Calculated properties

Crystal & Space group & Theory & ΔH$_{f}$ [eV atom⁻¹] \\
\hline
Zr2Ga6C & Fm-3m & PET-OMat-S (machine-learned potential) & 0.11 \\
K4AgAuSbP & Cm & DFT-PBEsol & -0.41 \\